Calculated properties

At the r²SCAN+rVV10 level, monoclinic Ca3MgN2 (space group C2/m) shows a layer thickness between outermost nuclei of 3.51 Å, a layer spacing in the crystal of 6.28 Å and a shortest contact between layers of 4.04 Å. According to r²SCAN+rVV10, orthorhombic K2PtTe2 (001) (space group Immm) (K-terminated, with PtTe2 beneath) has a tensile surface stress averaged over directions of -0.1 N/m. At the DD-RSH-CAM level, the Pt_Zn defect in double perovskite La2ZnPtO6 shows a transition level above valence band (+2/+1) of 2.17 eV, a transition level below conduction band (+2/+1) of 2.09 eV, a transition level above valence band (+1/0) of 2.56 eV, a transition level below conduction band (+1/0) of 1.70 eV, a transition level above valence band (0/-1) of 3.83 eV and a transition level below conduction band (0/-1) of 0.43 eV. At the r2SCAN meta-GGA level, trigonal ZnHfN2 (11-20) (space group P3m1) (ZnHfN2-terminated, with ZnHfN2 beneath, from the bulk band edges) shows an ionization energy of 4.3 eV. At the HSE06 hybrid DFT level, Mg on Si's site next to Mg on Si's site in alpha-quartz SiO2 (space group P3221) (remark: Mg_Si–Mg_Si can rearrange into a lower defect) shows a transition level above valence band (0/-1) of 3.02 eV, a transition level below conduction band (0/-1) of 4.76 eV, a transition level above valence band (-1/-2) of 4.19 eV and a transition level below conduction band (-1/-2) of 3.59 eV. According to r²SCAN+rVV10, the neutral V_As defect in trigonal GeAs4Te7 (space group P-3m1) (Wyckoff position 2d (1/3, 2/3, 0.16), As-rich conditions) has a defect formation energy of 0.4 eV. According to r²SCAN+U, the (010) surface of CoNb2O6 (space group Pbcn) (ending in 6 O over Co) has a moment within spheres of topmost atoms (Co) of 2.52 μB. According to r²SCAN+rVV10, orthorhombic RbAuUSe3 (130) (space group Cmcm) (Au-terminated, with Rb beneath) has a moment within spheres of topmost atoms (U) of 2.01 μB.